- Sr<sub>2</sub>Pd<sub>3</sub>InSb<sub>4</sub> in P-4m2, No. 115: r2SCAN+rVV10 modulus of the indium nuclear quadrupole coupling e²Qq/h 96.1 MHz, highest In NQR frequency 16.0 MHz
- BaLaCuS<sub>3</sub> in Pnma, No. 62: DFT (r2SCAN) bulk modulus K 65 GPa
- NbZn<sub>13</sub> in C2/m, No. 12: DFT (r2SCAN) cell volume per atom 15.5 Å³/atom
- Sc6Sb5As in C2/m: DFT (r2SCAN) spectral reflectance R(λ) at 450 nm 45 %, spectral reflectance R(λ) at 550 nm 43 %, spectral reflectance R(λ) at 633 nm 44 %, spectral reflectance R(λ) at 650 nm 44 %
- CdZrCl<sub>6</sub> in P-31m, No. 162: r2SCAN+rVV10 shifted to the HSE06 gap refractive index at 589 nm (E ⊥ c) 1.88, refractive index n in the crystallographic c direction at λ = 589 nm 1.97
- TbSb<sub>2</sub> in Cmce, No. 64: r2SCAN+rVV10 Tb 5d contribution to N(E<sub>F</sub>) in states per eV per Tb atom 0.15, Sb 5s contribution to N(E<sub>F</sub>) in states per eV per Sb atom 0.023, Sb 5p contribution to N(E<sub>F</sub>) in states per eV per Sb atom 0.26
- Ti<sub>5</sub>CuBi<sub>3</sub> in P6<sub>3</sub>/mcm, No. 193: DFT (r2SCAN) CIELAB lightness 74, color coordinate a* 0.00, CIELAB yellow-blue coordinate b* 7, metric chroma C*<sub>ab</sub> 7
- AgZnBi in C2/m, No. 12: r2SCAN+rVV10 single-crystal elastic constant C46 0.4 GPa
- Cd<sub>2</sub>(SO<sub>4</sub>)(OH)<sub>2</sub> in P2<sub>1</sub>/c, No. 14: DFT (r2SCAN) Cd 4d electron count per atom (filled states) 9.9, occupied Cd 4d band center relative to the valence band maximum -5.83 eV, H 1s electron count per atom (filled states) 0.3, occupied H 1s band center relative to the valence band maximum -5.43 eV, S 3p electron count per atom (filled states) 1.2, occupied S 3p band center relative to the valence band maximum -6.25 eV
- MgAg<sub>14</sub>In in Amm2, No. 38: DFT (r2SCAN) cell volume per atom 17.6 Å³/atom
- Rb<sub>2</sub>Hg(CO<sub>3</sub>)<sub>2</sub> in C2/m, No. 12: DFT (r2SCAN) ΔE<sub>f</sub> -1.49 eV/atom
- LaRu<sub>3</sub>B<sub>2</sub> in P6/mmm, No. 191, 99Ru Mössbauer spectroscopy: DFT (r2SCAN) chemical isomer shift of Ru relative to ruthenium metal -0.20 mm/s, quadrupolar coupling constant at the Ru nucleus 0.60 mm/s, EFG V<sub>zz</sub> (Ru) 7.69 ×10²¹ V/m², electric field gradient asymmetry η at the ruthenium nucleus 0.77